amorphous In-Ga oxide (In:Ga = 1:2), O atom (bonded to 1 In and 2 Ga; 2.84 Å from the defect) at interstitial H (charge -1; as a hydroxyl; nearest metals Ga at 2.4 Å, Ga at 2.5 Å, Ga at 2.5 Å, In at 2.9 Å and Ga at 3.2 Å)
functional: DFT (r2SCAN)
remark: not checked against measurements; a learned potential made the glass; metals trap two of the electrons, and in HSE06 such forms are almost never as stable as charge +1; without the cell's charged background, about 0.2 eV higher per unit of positive charge; with the core hole its sign may differ
initial-state O 1s core-level binding energy shift relative to the O average in the defect-free film: 0.12 eV
O 1s binding energy shift without final-state effects, relative to the same atom in the absence of the defect: -0.16 eV

hydroxylated α-Al$_{2}$O$_{3}$(0001), with 15.3 bridging OH per nm², reaction O-H* + O-Y(OH)2* → (O)2Y(OH)* + H2O (condensation; following O-H* + YCp3 → O-Y(C5H5)2* + CpH and then O-Y(C5H5)2* + H2O → O-Y(C5H5)(OH)* + CpH and then O-Y(C5H5)(OH)* + H2O → O-Y(OH)2* + CpH; the grafted Y is bonded to one O and two OH of the surface), simulation box cross-sectional area: 1.37 nm2
functional: r2SCAN+rVV10
ZPE correction to the activation barrier: -0.06 eV
ZPE correction to the reaction energy, to the separated products: -0.08 eV

fluorinated (001) surface of monoclinic HfO$_{2}$ with a bridging F coverage of 7.6 nm⁻², surface Hf atom (bonded to 4 O and 2 F, and to O of the adsorbate; 1.1 Å below the adsorbate-free surface's top heavy atom) beside intact adsorbed N2O, adsorbed at an areal density of 0.95/nm²
functional: HSE06 ΔSCF on r2SCAN+rVV10 geometries
remark: its lab check passed, but had no case like this; one of several forms of this termination; the surface is metastable, as it has a lower form; less sure for a transition metal in a compound
Hf 4f7/2 chemical shift referenced to the substrate's own Hf 4f7/2 line: 0.20 eV

Mo((CH3)3CN)2(N(CH3)2)2 adsorbed on Mo(321) precovered with 1.8 (CH3)3CN per nm², slab area 1.67 × 10⁻¹⁴ cm² per cell
functional: RPBE//rev-vdW-DF2
remark: the same calculation in rev-vdW-DF2 missed its lab check on clean surfaces; it may split as it lands; an adsorbed state may be short-lived
coverage-induced change in adsorption energy from the clean surface (positive if weaker): 1.10 eV

4H-carborundum (space group P6$_{3}$mc, No. 186), (O$_{\mathrm{C}}$ + V$_{\mathrm{C}}$) complex, C_h–C_k site pair, M(q = +1) = 1 μ_B, M(q = 0) = 0 μ_B
functional: DFT (r2SCAN)
remark: from an extrapolated curve; such barriers missed their lab check, and real ones can be far lower
classical electron-capture energy barrier from the crossing of the configuration-coordinate curves, initial charge +1: 0.33 eV
classical h⁺ capture barrier (CCD curve crossing, q$_{initial}$ = 0): 0.72 eV

added bromine atom in amorphous Ta$_{36}$Si$_{14}$N$_{50}$, in one cell, at the highest saddle of the easiest endless path, with nearby atoms Si 2.30, Ta 2.48, N 2.53, Ta 2.60, N 2.63, Ta 2.70, Ta 3.01 Å away, without zero-point energy
functional: PBEsol on rescaled r2SCAN geometries
remark: not checked against measurements; a most stable site has a host atom moved to another place, and a lower one may have been missed; for H in metallic glasses such barriers are mostly above the measured ones; a learned potential made the glass
E$_{a}$ for diffusion: 4.22 eV

HfSi(210) surface step from Hf(CH$_{3}$)$_{2}$* + H* to Hf(CH$_{3}$)* + CH$_{4}$* (reaction on the Si-terminated slab, bulk cell b < c < a)
functional: harmonic transition-state theory on rev-vdW-DF2
remark: this method missed its lab check on barriers; the saddle is only one stage's, and another may be higher; a lower minimum lies just before the saddle; DFT didn't follow the whole path
log10(k$_{f}$/s⁻¹) at 200 °C, per site at unit coverages: 2.5
log10(k$_{f}$/s⁻¹) at 300 °C, per site at unit coverages: 4.4
log10(k$_{f}$/s⁻¹) at 400 °C, per site at unit coverages: 5.7

adsorbed Ti(CH$_{3}$) on Si/Ti-terminated Ti$_{5}$Si$_{3}$(0001)
functional: rev-vdW-DF2
remark: this method missed its lab check; the program warned about an electronic state
formation energy (reference species: Ti(s), CH$_{4}$(g), H$_{2}$(g)): -0.20 eV

oxygen-deficient monoclinic HfO$_{2}$ (P21/c) with Y at a cation fraction of 6.25%, compensating vacancies at 1.56% of the oxygen positions and plane-by-plane dopant filling of contiguous cation planes normal to the polar cell's b axis, Hf$_{30}$Y$_{2}$O$_{63}$ cell at its equilibrium lattice parameters
functional: r2SCAN+rVV10
remark: not checked against measurements
orientationally averaged ε$_{∞}$: 4.52

aqueous-phase oxidation of the silicon–germanium bond in SiH(GeH$_{3}$)(OH)-GeH$_{3}$ (a model cluster for SiGe) using H$_{2}$O$_{2}$ as the oxidant along with HCl, multi-step oxidation pathway, 3 extra explicit waters, 1 mol L⁻¹ pre-associated etchant
functional: LC-ωPBE-D3(BJ)/SMD//B3LYP-D4
remark: this method missed its lab check
G(reactant complex) − G(separated reactants) at 25 °C: 16.0 kJ mol⁻¹
Gibbs free energy of the first transition state (Si-O bond formation and H transfer) relative to the separated reactants at 25 °C: 41.2 kJ mol⁻¹
relative Gibbs energy of the intermediate adduct (25 °C, separated reactants taken as zero): 39.8 kJ mol⁻¹
Gibbs free energy of TS2 (Ge–O bond formation, Si–Ge and O–O bond cleavage, H transfer) relative to the separated reactants at 25 °C: 111.6 kJ mol⁻¹
G(product complex) − G(separated reactants) at 25 °C: -445.3 kJ mol⁻¹

amorphous In-Ga-Zn-O (In:Ga:Zn = 1:1:2), O atom (neighbours Ga at 1.82 Å (which has 4 O), Zn at 2.06 Å (4 O), Zn at 2.06 Å (4 O), Zn at 2.07 Å (4 O)), melt-quench model no. 7, without defects, 1 eV smearing, energy calibration from the experimental ZnO peak position
functional: r2SCAN with a full core hole
remark: not checked against measurements; a learned potential made the glass
O K-edge absorption cross section at the 1st of 3 peaks: 1.09 Mb
σ$_{peak}$ (O K-edge, 2nd of 3 peaks): 0.75 Mb
O K-edge XAS peak height (absolute cross section, 3rd of 3 peaks): 0.46 Mb

reaction CoCp(CO)2* → CoCp(CO)* + CO* on Si-terminated CoSi2(111) precovered with 6.1 I per nm², slab area 1.49 × 10⁻¹⁴ cm² per cell
functional: RPBE//rev-vdW-DF2
remark: the layer rearranges into a higher form than its reference, and a lower one may exist; the search may have missed a lower arrangement of the layer; the reactant is unbound in this method, so this means little
energy barrier for the surface reaction from the adsorbed initial state: 3.69 eV

otherwise H-saturated Si(110) surface, band of the symmetric Ga-Cl stretch of Cl bonded to Ga (mixed with the Si-Ga stretch of Ga bonded to two Cl and Si; motion of the slab's own bonds; one mode per cell) at the reacting site after the step GaCl3(g) → GaCl2* + Cl* (at two bonded surface atoms (bare Si and bare Si)), computational cell 1.3 nm² in area
functional: r2SCAN+rVV10
remark: not checked against measurements; the product may have lower forms; less sure, as it couples to atoms that were held
per-cell infrared absorption intensity for light polarized normal to the surface: 13 km/mol

Re (space group P63/mmc), free-standing 0.67 nm thick (0001) film, 3 atomic layers
functional: RPBE on rescaled r2SCAN geometries
N(E$_{F}$): 1.38 states/(eV atom)

O vacancy with 2 of its neighboring O swapped for 2 N, near the a-HfO$_{2}$/a-In$_{2}$O$_{3}$ interface, 6.5 Å into the a-In$_{2}$O$_{3}$ from interface 1
functional: HISS
remark: one site in one model; the glass itself may hold the carrier; involves a charge at which two N have bonded as N2 or its anion; the defect moves or rebonds away from this site; includes a wider rearrangement of the stack; the same calculation in HSE06 missed its lab check
thermodynamic transition level ε(+6/+5) relative to the valence band maximum of amorphous In$_{2}$O$_{3}$: 2.89 eV

α-quartz silicon(IV) oxide (space group P3$_{2}$21, No. 154), (C$_{\mathrm{O}}$ + Mg$_{\mathrm{Si}}$) complex, ground-state structure at each charge state q
functional: hybrid DFT (HSE06)
remark: depends on the cell's size; the supercell may bias an open shell's anisotropy; not checked against measurements
dΔE_f/dε for (001) in-plane biaxial strain (positive in tension), q = +1, ε$_{F}$ = 0 at the VBM: 135 meV/%
strain sensitivity of the defect formation energy under [100] uniaxial tensile stress, signed minimum over orientations (q = +1, Fermi level at VBM): 0 meV/%
max ∂E$_{form}$/∂ε for [100] uniaxial stress, tension positive, maximum taken over orientations, charge state q = +1, ε$_{F}$ = VBM: 167 meV/%

diffusion of the pair of substitutional Cu and a vacancy on Al sites along the Σ5 (310)[001] symmetric tilt grain boundary in CsCl-type IrAl
functional: DFT (r2SCAN)
remark: not checked against measurements
ΔE$_{seg}$ (reference: same defect in bulk IrAl, negative = segregation favored): 0.63 eV

alpha-quartz germanium(IV) oxide, (Al$_{\mathrm{Ge}}$ + H$_{\mathrm{i}}$) complex, charge 0, C1 symmetry, local vibrational mode: the highest of 6, mainly a stretch of O-H
functional: DFT (r2SCAN)
H→D isotope shift of the defect's harmonic vibrational frequency: -934.6 cm-1
H/D wavenumber ratio in the harmonic approximation on deuteration of the defect: 1.373
change in harmonic vibrational frequency on ¹⁸O labelling of one ¹⁶O lying 0.98 Å from the H of the defect: -11.4 cm-1

gold (space group Fm$\bar{3}$m, No. 225), Be on Au's site at the coherent twin boundary on (111)
functional: r2SCAN (VASP)
V$_{rel}$ (far from the fault): -4.0 Å³

amorphous Ga2O3, O atom (bonded to 4 Ga; to 3 Ga without the defect; 3.72 Å from the defect) at interstitial H (charge -1; as a hydroxyl; nearest metals Ga at 2.4 Å, Ga at 2.6 Å, Ga at 3.0 Å, Ga at 3.4 Å and Ga at 3.4 Å)
functional: DFT (r2SCAN)
remark: such values missed their lab check; a learned potential made the glass; metals trap two of the electrons; includes a lasting rearrangement of the glass
electric quadrupole coupling constant C_Q of the O-17 nucleus: 3.52 MHz
EFG tensor asymmetry: 0.31

Sn substituting for Al at the Σ5 (310)[001] symmetric tilt grain boundary in θ-CuAl2, solute coverage 1.1 atoms/nm²
functional: RPBE
remark: not checked against measurements; may include another fault beside the boundary
most-stable-site segregation energy, bulk CuAl$_{2}$ same-site reference, negative when bound: -0.26 eV

CHCHCCHCH* → CHCHCCHC* + H* step on a η2-CuAl(001) slab with Al/Cu termination, Miller indices referred to axes b < c < a
functional: RPBE//rev-vdW-DF2
remark: not checked against measurements
reaction energy with each species adsorbed separately: 1.19 eV

Si_2O≡Si• center near the interface in model 2 of HfO$_{2}$/SiO$_{2}$ on Si(001), 0.5 Å into the Si from interface 1, the upper (001) face of Si against SiO2, total charge 0, reaction: Si• + HF → Si-F + H
functional: LC-ωPBE
remark: one path at one site in one model; an end point may not be fully relaxed; not checked against measurements
ΔE$_{rxn}$ (separated reactants → separated products): -0.44 eV

ceria (ceric oxide), Pd$_{\mathrm{i}}$ defect
functional: DD-RSH-CAM
remark: a lower state may be missing; this method missed its lab check on levels
emission bandwidth at 300 K for hole capture by a center of charge +1: 0.74 eV

diamond-cubic Ge (space group Fd-3m), Ga on Ge's site next to interstitial H, in its lowest form at each charge
functional: DFT (r2SCAN)
relaxation volume ΔV$_{rel}$ of the 0 charge state: 11.0 Å³
biaxial strain coefficient of the formation energy, (001) plane, tensile strain positive, charge state q = 0: -64 meV/%
dE_f/dε for uniaxial stress ∥ [110] (ε > 0 in tension, q = 0, min. over orientations): -41 meV/%
strain derivative of the defect formation energy for uniaxial stress along [110] (tensile strain positive), charge state 0, maximum over defect orientations: -22 meV/%

hydroxylated anatase TiO$_{2}$(001) surface with a terminal OH density of 4.7 nm⁻², reaction OH* + MeOH → OMe* + H2O (surface group's replacement), slab model with a 1.28 nm² lateral cell
functional: RPBE//r2SCAN+rVV10
remark: not checked against measurements
reactant adsorption energy (negative if bound): -0.35 eV
E(separated products) − E(separated reactants): -0.04 eV
ΔE$_{rxn}$ from the separated reactants to the adsorbed products, prior to desorption: 0.41 eV
energy needed to release the adsorbed product into the gas phase: -0.45 eV

Mo(CO)₆* → Mo(CO)₅* + CO* on Si-terminated Mo₅Si₃(110)
functional: r2SCAN+rVV10//rev-vdW-DF2
remark: the same calculation in rev-vdW-DF2 missed its lab check
energy barrier for the surface reaction from the adsorbed initial state: 0.58 eV
E$_{a}$,app (from the gas-phase reactant): 0.16 eV

monoclinic ZrO2 (space group P21/c), Al on Zr's site next to N on O's site, charge -1, spin 1/2, on the O site with 3 Zr at a mean 2.09 Å, about C1 symmetry, nucleus: O with 4 Zr at 2.13 to 2.31 Å, 3.07 Å from the atom with the most spin
functional: hybrid DFT (HSE06)
remark: this charge is never the stable one
smallest-magnitude principal value of the ¹⁷O hyperfine tensor: -2.54 MHz
principal component of A(¹⁷O) with the second-largest magnitude: -2.58 MHz
¹⁷O HFC principal value A$_{ii}$ (greatest in magnitude): -8.38 MHz
A$_{iso}$^core(¹⁷O): 1.34 MHz

amorphous In-Zn oxide (In:Zn = 2:1), O atom (bonded to 3 In and 1 Zn; 2.63 Å from the defect) at an O vacancy holding one H (charge +1; as H on metal; the missing O was bonded to 4 In and 1 Zn; nearest metals Zn at 2.1 Å, In at 2.3 Å, In at 2.3 Å, In at 2.5 Å and In at 2.7 Å)
functional: HSE06 on r2SCAN geometries
remark: such values missed their lab check; a learned potential made the glass; the sign means little, as η is near 1
electric quadrupole coupling constant C_Q of the O-17 nucleus: 1.19 MHz

zircon-type hafnium(IV) silicate, Bi$_{\mathrm{Hf}}$ defect, total spin moment of 1 μB in the 0 charge state and 0 μB in the -1 charge state
functional: DFT (r2SCAN)
remark: such energies were too low in their lab check
E$_{em}$^vert (e⁻ capture, initial q = 0): 3.71 eV
vertical photoionization energy for electron emission from charge state -1: 5.38 eV
vertical PL energy, valence band hole captured by the defect at q = -1: 0.62 eV
E$_{opt}$ (vertical), hole photoionization to the valence band from charge 0: 2.29 eV

gallium monoarsenide, (V$_{\mathrm{Ga}}$ + H$_{\mathrm{i}}$) complex, total spin moment of 1 μB in the -1 charge state and 0 μB in the -2 charge state
functional: r2SCAN + one-dimensional multiphonon theory with HSE06 coupling
remark: from an extrapolated curve; other routes probably dominate; such values missed their lab check badly, and real capture can be far faster
direct multiphonon hole capture cross-section at 300 K, charge state -2: 3.5e-16 cm²

a-GaZnO (Ga:Zn = 1:2), O atom (neighbours Ga at 1.95 Å (which has 4 O), Ga at 1.95 Å (4 O), Ga at 1.97 Å (3 O), Zn at 2.20 Å (4 O); 2.59 Å from the defect) at an O vacancy (charge 0; the missing O was bonded to 2 Ga and 2 Zn; nearest metals Ga at 1.6 Å, Ga at 1.7 Å, Zn at 2.6 Å, Zn at 2.8 Å and Zn at 3.3 Å), 1 eV broadening applied, energy calibrant: measured ZnO peak
functional: r2SCAN with half a core hole
remark: not checked against measurements; a learned potential made the glass; includes a lasting rearrangement of the glass
O K-edge XAS cross section at the maximum of the sole peak: 1.59 Mb